Simulation summary

TaTcIrAl in P-43m by MS1 -> average volume per atom 15 Å³ per atom
Rb2SnClBr5 in I4mm by DFT (PBEsol) -> electron effective mass 0.32 mₑ